Simulation summary

Within HSE06 on r²SCAN geometries, a Ga atom (bonded to 4 O; 2.69 Å from the defect) at interstitial H (charge -1; as a hydroxyl; nearest metals Ga at 2.4 Å, Ga at 2.7 Å, In at 2.8 Å, In at 3.0 Å and Ga at 3.1 Å) in amorphous In-Ga-Zn oxide (In:Ga:Zn = 1:4:1) (remark: such values missed their lab check; a learned potential made the glass; metals trap two of the electrons, and in HSE06 such forms are almost never as stable as charge +1) is found to have a NQCC C_Q for Ga-71 of -18.6 MHz.

Within DFT (r2SCAN), a Ga atom (bonded to 4 O; 3.80 Å from the defect) at interstitial H (charge -1; as a hydroxyl; nearest metals Zn at 2.3 Å, Zn at 2.4 Å, Ga at 2.6 Å, Zn at 2.9 Å and Ga at 2.9 Å) in amorphous oxide of Ga and Zn in the atomic ratio 1:1 (remark: such values missed their lab check; a learned potential made the glass; metals trap two of the electrons; includes a lasting rearrangement of the glass) is found to have a NQCC C_Q for Ga-71 of 16.3 MHz and an EFG tensor asymmetry of 0.55.

Within DFT (r2SCAN), a Ga atom (bonded to 5 O at 1.92 to 1.97 Å) in amorphous oxide of Ga and Zn in the atomic ratio 5:1 (melt-quench model no. 4, without defects) (remark: such values missed their lab check; a learned potential made the glass) is found to have a NQCC C_Q for Ga-71 of 22.4 MHz and an EFG tensor asymmetry of 0.32.

A Ga atom (bonded to 4 O; 3.67 Å from the defect) at interstitial H (charge -1; as H on metal; nearest metals Ga at 1.5 Å, In at 2.7 Å, Ga at 2.8 Å, Ga at 3.5 Å and Ga at 3.6 Å) in amorphous In-Ga oxide (In:Ga = 1:2) was studied in DFT (r2SCAN) (remark: such values missed their lab check; a learned potential made the glass; usually not the lowest form at this charge; includes a lasting rearrangement of the glass), where its NQCC C_Q for Ga-71 equals -14.4 MHz and its EFG tensor asymmetry equals 0.75.

Within DFT (r2SCAN), a Ga atom (neighbours O at 1.82, 1.87 and 1.87 Å; H at 1.53 Å; nearest metal Ga at 3.13 Å; 1.53 Å from the defect) at interstitial H (charge -1; as H on metal; nearest metals Ga at 1.5 Å, In at 2.2 Å, Ga at 2.7 Å, Ga at 3.1 Å and Ga at 3.2 Å) in amorphous oxide of In and Ga in the atomic ratio 1:5 (remark: such values missed their lab check; a learned potential made the glass; usually not the lowest form at this charge; the sign means little, as η is near 1) is found to have a NQCC C_Q for Ga-71 of -20.3 MHz and an EFG tensor asymmetry of 0.93.

Within HSE06 on r²SCAN geometries, a Ga atom (bonded to 5 O; 3.58 Å from the defect) at an O vacancy with one H 2.9 Å away (charge -1; as H on metal; the missing O was bonded to 3 Ga; the metals nearest to the vacant site are Ga at 1.3 Å, Ga at 1.6 Å, Ga at 2.6 Å, Ga at 3.5 Å and Ga at 3.5 Å) in a-Ga2O3 (remark: such values missed their lab check; a learned potential made the glass; metals trap two of the electrons) is found to have a NQCC C_Q for Ga-71 of -11.6 MHz.

A Ga atom (bonded to 5 O; 2.90 Å from the defect) at interstitial H (charge -1; as H on metal; nearest metals Ga at 1.5 Å, Ga at 1.7 Å, Ga at 2.9 Å, In at 3.0 Å and In at 3.3 Å) in amorphous oxide of In and Ga in the atomic ratio 1:1 was studied in LAK on r²SCAN geometries (remark: such values missed their lab check; a learned potential made the glass; usually not the lowest form at this charge), where its NQCC C_Q for Ga-71 equals -11.7 MHz.

A Ga atom (bonded to 5 O; 3.16 Å from the defect) at an O vacancy (charge 0; the missing O was bonded to 1 In and 2 Ga; nearest metals Ga at 1.6 Å, In at 1.7 Å, Ga at 2.8 Å, Ga at 3.2 Å and Ga at 3.6 Å) in amorphous In-Ga-Zn oxide (In:Ga:Zn = 2:3:1) was studied in LAK on r²SCAN geometries (remark: such values missed their lab check; a learned potential made the glass; includes a lasting rearrangement of the glass), where its NQCC C_Q for Ga-71 equals 15.2 MHz.

A Ga atom (neighbours O at 1.95, 1.98, 1.99, 1.99 and 2.01 Å; H at 1.75 Å; nearest metal In at 2.97 Å; 1.75 Å from the defect) at an O vacancy holding one H (charge -1; as H on metal; the missing O was bonded to 2 In and 1 Ga; nearest metals Ga at 1.5 Å, In at 2.0 Å, In at 2.6 Å, In at 3.2 Å and Ga at 3.2 Å) in amorphous In-Ga oxide (In:Ga = 2:1) was studied in LAK on r²SCAN geometries (remark: such values missed their lab check; a learned potential made the glass; it may ionize in a larger cell; metals trap two of the electrons, and in HSE06 such forms are almost never as stable as charge +1), where its NQCC C_Q for Ga-71 equals 7.9 MHz and its EFG tensor asymmetry equals 0.54.

Within HSE06 on r²SCAN geometries, a Ga atom (bonded to 4 O at 1.82 to 1.89 Å) in amorphous In-Ga-Zn oxide (In:Ga:Zn = 3:2:1) (defect-free, quenched sample 6) (remark: such values missed their lab check; a learned potential made the glass) is found to have a NQCC C_Q for Ga-71 of 13.8 MHz.

A Ga atom (bonded to 4 O at 1.79 to 1.91 Å) (the lower in coupling of 2 such) in amorphous Ga-Zn oxide (Ga:Zn = 2:1) (defect-free, quenched sample 7) was studied in HSE06 on r²SCAN geometries (remark: such values missed their lab check; a learned potential made the glass), where its NQCC C_Q for Ga-71 equals -18.9 MHz.

A Ga atom (bonded to 4 O; 3.60 Å from the defect) at an O vacancy holding one H (charge +1; as H on metal; the missing O was bonded to 2 Ga and 1 Zn; nearest metals Ga at 1.7 Å, Zn at 2.0 Å, Ga at 2.9 Å, Zn at 3.1 Å and Ga at 3.4 Å) in amorphous oxide of Ga and Zn in the atomic ratio 1:5 was studied in DFT (r2SCAN) (remark: such values missed their lab check; a learned potential made the glass), where its NQCC C_Q for Ga-71 equals -10.5 MHz and its EFG tensor asymmetry equals 0.73.

Within DFT (r2SCAN), a Ga atom (bonded to 5 O; to 4 O without the defect; 3.48 Å from the defect) at interstitial H (charge -1; as H on metal; nearest metals Zn at 1.6 Å, In at 1.9 Å, Zn at 2.5 Å, Ga at 3.5 Å and Ga at 3.5 Å) in a-InGaZnO4 (remark: such values missed their lab check; a learned potential made the glass; usually not the lowest form at this charge) is found to have a NQCC C_Q for Ga-71 of -12.7 MHz and an EFG tensor asymmetry of 0.83.

A Ga atom (neighbours O at 1.84, 1.86 and 1.89 Å; H at 1.56 Å; nearest metal Zn at 2.77 Å; 1.56 Å from the defect) at an O vacancy with one H 3.8 Å away (charge -1; as H on metal; the missing O was bonded to 2 Ga and 1 Zn; the metals nearest to the vacant site are Zn at 1.7 Å, Ga at 1.8 Å, Zn at 2.1 Å, Zn at 2.4 Å and Zn at 2.8 Å) in amorphous oxide of Ga and Zn in the atomic ratio 1:2 was studied in HSE06 on r²SCAN geometries (remark: such values missed their lab check; a learned potential made the glass; metals trap two of the electrons, and in HSE06 such forms are almost never as stable as charge +1; the sign means little, as η is near 1), where its NQCC C_Q for Ga-71 equals 25.7 MHz and its EFG tensor asymmetry equals 0.89.

A Ga atom (bonded to 4 O; 3.10 Å from the defect) at an O vacancy (charge +2; the missing O was bonded to 2 Ga and 1 Zn; nearest metals Ga at 2.5 Å, Zn at 2.7 Å, Ga at 2.7 Å, Ga at 2.9 Å and Ga at 3.1 Å) in a-In–Ga–Zn–O with cation ratio In:Ga:Zn = 1:2:1 was studied in HSE06 on r²SCAN geometries (remark: such values missed their lab check; a learned potential made the glass), where its NQCC C_Q for Ga-71 equals 10.4 MHz.